DFT results

orthorhombic W3Mo5 [#25] by r²SCAN -> near-Fermi-level density of states (DOS, window half-width ≈ 0.4 eV) 0.527 states/eV per atom
Zr2AgAl2 [P4/mbm] by r2SCAN+rVV10 -> near-Fermi-level density of states (DOS, window half-width ≈ 0.4 eV) 0.455 states/eV per atom
Pt2Pd4GeSi2 [P1], neutral Pd-on-Pt antisite (3-fold site), 27-atom cell by HSE -> near-Fermi-level density of states (DOS, window half-width ≈ 0.4 eV) 0.169 states/eV per atom
orthorhombic AuIn3SnSb [#25], Bi_Sn, 1/4 substitution by r²SCAN -> near-Fermi-level density of states (DOS, window half-width ≈ 0.4 eV) 0.456 states/eV per atom
hexagonal Hf4InC2As [#187], C_As[0], 32-site supercell by r2SCAN+SOC -> near-Fermi-level density of states (DOS, window half-width ≈ 0.4 eV) 0.382 states/eV per atom
SrAuAg [Pnma], La substituting for Sr, 1 in 8 by HSE -> near-Fermi-level density of states (DOS, window half-width ≈ 0.4 eV) 0.349 states/eV per atom
trigonal Rb2NbF6 [#164], O_F, with 8.33% oxygen by HSE -> near-Fermi-level density of states (DOS, window half-width ≈ 0.4 eV) 0.218 states/eV per atom
rhombohedral Sc2Ge2Te5 [#160] by rVV10 -> near-Fermi-level density of states (DOS, window half-width ≈ 0.4 eV) 0.230 states/eV per atom
VNbO4 [I-4m2], S substituting for O (next to 1 Nb and 2 V), 1 in 20 by r²SCAN (remark: doubtful: the average over energy may be far from the value at the Fermi level itself, and can even change the other way) -> near-Fermi-level density of states (DOS, window half-width ≈ 0.4 eV) 0.281 states/eV per atom
Zr3GaSe [Cmcm] by r²SCAN -> near-Fermi-level density of states (DOS, window half-width ≈ 0.4 eV) 0.629 states/eV per atom, arithmetic mean of the Voigt and Reuss shear moduli 39.52 GPa, VRH Young's modulus 106.3 GPa, ν_VRH 0.344, polycrystalline longitudinal elastic wave velocity vl 5.015 km s⁻¹, speed of sound (shear waves, polycrystal) 2.443 km s⁻¹
tetragonal FeRh4ZnIn2 [#123], V_In[0] (site 1 of 2), 32-site supercell by r2SCAN+rVV10 -> near-Fermi-level density of states (DOS, window half-width ≈ 0.4 eV) 0.378 states/eV per atom, electron spin polarization in an energy window around EF -14.78 %, total magnetic moment per cell 19 μB, largest on-site spin moment 3.542 μB
orthorhombic Mg5Sc6Al [#65] by DFT-LDA -> near-Fermi-level density of states (DOS, window half-width ≈ 0.4 eV) 0.987 states/eV per atom
tetragonal Sr2Pt3AgAl4 [#115] by r2SCAN+SOC -> near-Fermi-level density of states (DOS, window half-width ≈ 0.4 eV) 0.502 states/eV per atom
orthorhombic CsUAuSe3 [#63] by DFT-LDA -> near-Fermi-level density of states (DOS, window half-width ≈ 0.4 eV) 1.101 states/eV per atom, electron spin polarization in an energy window around EF 98.43 %, largest on-site spin moment 1.902 μB
tetragonal MoNi14Ge [#123], Pt_Ni (site 4 of 5), 1/28 substitution by GGA-PBEsol -> near-Fermi-level density of states (DOS, window half-width ≈ 0.4 eV) 1.419 states/eV per atom, total magnetic moment per cell 7.36 μB, largest on-site spin moment 0.608 μB
tetragonal MnFeCo2Ni4 [#123] by r²SCAN -> near-Fermi-level density of states (DOS, window half-width ≈ 0.4 eV) 0.638 states/eV per atom, electron spin polarization in an energy window around EF -54.28 %, largest on-site spin moment 3.561 μB